Compound; Symmetry; Case; Functional; Remark; Result
Ta4Mo3; No. 139; -; HSE06; -; near-Fermi-level density of states (DOS, window half-width ≈ 0.2 eV) 0.787 states/eV per atom
CsZnSb; No. 216; -; PET-OMat-S (machine-learned potential); without LO-TO splitting; ω_max(Γ) 99 1/cm
CaMg2Ag2; No. 139; biaxial ε∥ = -1%, (100) plane; PBEsol; "doubtful: the k-mesh, or the interpolation on it, may be too coarse; without LO-TO splitting"; ω_max(Γ) 282 1/cm
YSc2AlN4; No. 166; -; M06-SX; -; theoretical min. direct gap 2.665 eV
HfTi2SiC4; No. 156; -; r2SCAN; without LO-TO splitting; ω_max(Γ) 827 1/cm
LiZrRuAs; No. 216; -; SevenNet-0+D3(BJ) (machine-learned potential); -; "elastic stiffness constant C11 103.8 GPa; elastic stiffness constant C12 133.6 GPa; elastic stiffness constant C44 -45.20 GPa"
YAlO3; No. 11; -; r2SCAN; -; lowest zone-center optical phonon frequency (negative if imaginary) 92.42 1/cm
RbAgF2; R-3m; -; RPA@r²SCAN; -; formation energy from the elements -1.90 eV per atom
CoPdNi4; No. 156; -; r2SCAN; -; lowest zone-center optical phonon frequency (negative if imaginary) 62.91 1/cm
ZrCuAg; No. 107; -; HSE06; -; theoretical bandgap 0.00 eV
Li2SnSTe2; No. 156; -; PBEsol; -; "elastic stiffness constant C33 47.34 GPa; elastic stiffness constant C44 21.13 GPa; Poisson's ratio (Voigt–Reuss–Hill average) 0.344; polycrystalline longitudinal sound velocity 3.075 km s⁻¹; polycrystalline transverse sound velocity 1.498 km s⁻¹; θD from elastic constants 176.5 K"
Ba3In2As3P; No. 5; -; r2SCAN; doubtful; static εr 19.0